Calculated properties

ZrTi2SiO8 (100) surface (Cmmm, no. 65), film thickness 9.5 Å | r2SCAN meta-GGA | conduction band minimum below the vacuum level 5.2 eV
ordered In0.5Ga0.5P0.75As0.25 (P3m1, no. 156) | PET-OMAD-S (machine-learned potential) | heat of formation -0.2 eV/atom